Computed values

At the RPBE ΔSCF on r2SCAN+rVV10 geometries level, a surface Ir atom (bonded to 9 Ir, and to F of the adsorbate; level with the adsorbate-free surface's top heavy atom; one of 3 alike) beside the adsorbed product of the step MoF6 → MoF5* + F* on pristine Ir(111) (coverage 0.98 × 10¹⁴ cm⁻²) (remark: its lab check passed, but had no case like this; the product may have lower forms) shows an Ir 4f7/2 core-level binding energy (CLBE, Fermi-level reference, aligned to one measured peak) of 60.68 eV and an Ir 4f7/2 binding energy shift relative to the substrate peak of -0.12 eV.